Calculated properties

1. low-density amorphous InGaZnO4 (5.24 g/cm³), O atom (neighbours Ga at 1.84 Å (which has 3 O), Zn at 1.89 Å (4 O), Ga at 1.91 Å (4 O); 2.87 Å from the defect) at an O vacancy (charge +1; the missing O was bonded to 2 Ga and 1 Zn; nearest metals Ga at 1.6 Å, Ga at 1.8 Å, Zn at 2.0 Å, Zn at 3.1 Å and Ga at 3.7 Å): HSE06 on r²SCAN geometries (remark: a learned potential made the glass; this form is never the stable one in HSE06) net s spin on the atom (in its PAW sphere) 0.006 electrons, net p spin on the atom (in its PAW sphere) 0.055 electrons